First-principles data

DFT-r2SCAN gives orthorhombic Mg₃CuZn₂ (Cmcm) an E_form of -0.06 eV atom⁻¹.

r2SCAN shifted to the HSE06 gap gives Ba2BN2H (Pnma) a refractive index for 589 nm light polarised parallel to the a-axis of 2.10, a refractive index nb at 589 nm of 1.97 and a nc(589 nm) of 2.14.

r2SCAN+rVV10 gives triclinic C₁₄H₁₃ClN₂PdS (P1̄) an electron mass parallel to the a-axis of 4.1 mₑ.

DFT-r2SCAN gives hexagonal CaPt₂Al₃ (P6/mmm) a volume per atom of 17.8 Å^3/atom.

DFT-r2SCAN predicts that VNiRuGe (I-4m2) has a reflectance at a wavelength of 450 nm of 60 %, a reflectance at a wavelength of 550 nm of 56 %, a reflectance at a wavelength of 633 nm of 56 % and a reflectance at a wavelength of 650 nm of 55 %.

DFT-r2SCAN gives monoclinic SrHfS₃ (strontium hafnium sulfide) (C2/m) a size of the Hf NMR quadrupolar coupling CQ of 514 MHz and a highest pure quadrupole resonance frequency of hafnium of 102 MHz.

r2SCAN+rVV10 predicts that LuPS4 (P-1) has a CB effective mass mn* within the layers of 0.68 mₑ, a density-of-states mass of conduction electrons of 1.5 mₑ, an effective density of states for electrons at T = 300 K of 4.8e+19 cm^-3, an energy distance from the lowest conduction band to the next of 0.59 eV, a hole effective mass of 1.7 mₑ and a hole mass mh along the layers of 1.7 mₑ.

r2SCAN+rVV10 shifted to the HSE06 gap gives tetragonal Ba₂MnTe₂F₂ (P4̄m2) a direct absorption edge (α = 1 μm⁻¹) of 2.99 eV, a theoretical blueshift of the absorption onset from the bandgap of 0.29 eV, a direct absorption edge (α = 10 μm⁻¹) of 3.37 eV, an α_dir(589 nm) of 0.00 per μm and a theoretical maximum power conversion efficiency of a 0.5 μm thick solar cell from direct absorption of 5.2 %.

DFT-r2SCAN predicts that tetragonal VFe₂Zn (P4/mmm) has a volume dependence of the magnetic moment, ∂ln m/∂ln V of 1.45 and a B of 131 GPa.

DFT-r2SCAN gives orthorhombic NiGeTe (Pmn2₁) a Ni 3d orbital occupancy per atom of 8.8, an occupied Ni 3d band center relative to the Fermi level of -2.49 eV, a Ge 4s orbital occupancy per atom of 1.7, an occupied Ge 4s band center relative to the Fermi level of -8.25 eV, a Ge 4p orbital occupancy per atom of 2.6 and an occupied Ge 4p band center relative to the Fermi level of -3.24 eV.

r2SCAN+U gives monoclinic VP₄O₁₂ (C2/c) an E_form of -2.33 eV atom⁻¹.

r2SCAN+rVV10 gives triclinic SrAg₂PdCl₆ (P1) a volume per atom of 23.7 Å^3/atom.

r2SCAN + SOC predicts that Rb3Al2As3 (P21/m) has a valence-band spin splitting of 0.00 meV, a VB spin-splitting coefficient α of 0.00 eV Å, a conduction-band spin splitting of 0.00 meV and a conduction-band spin-splitting coefficient α of 0.00 eV Å.

DFT-r2SCAN predicts that La2RhPt7Ge (Amm2) has an interband contribution to ε2 at 0.5 eV of 75, an interband contribution to ε2 at 0.75 eV of 52, an interband contribution to ε2 at 1 eV of 43, an interband contribution to ε2 at 1.25 eV of 43, an interband contribution to ε2 at 1.5 eV of 35 and an interband contribution to ε2 at 2 eV of 23.

r2SCAN+rVV10 shifted to the HSE06 gap predicts that PdSeS (P212121) has a theoretical blueshift of the absorption onset from the bandgap of 0.84 eV, a direct absorption edge (α = 10 μm⁻¹) of 1.93 eV, an α_dir(589 nm) of 15 per μm and a theoretical maximum power conversion efficiency of a 0.5 μm thick solar cell from direct absorption of 11.2 %.

r2SCAN+rVV10 predicts that tetragonal Y₂ZrSb₃ (I4/mmm) has an average Bader volume per Y atom of 16.4 Å^3, an average Bader volume per Zr atom of 17.2 Å^3 and an average Bader volume per Sb atom of 38.7 Å^3.